Computed values

[r²SCAN] TaO2 (space group No. 136), at the lattice parameters of HfO2: mean nearest-neighbor separation = 2.046 Å, avg. NN distance at the Ta site (6 neighbors) = 2.094 Å
[PBEsol] OsSbS (space group P21/c), +4.5% uniaxial strain along [100], other dimensions held: mean nearest-neighbor separation = 2.460 Å, shortest Os nearest-neighbour distance = 2.361 Å, longest center-to-vertex distance in the Os coordination polyhedron = 2.847 Å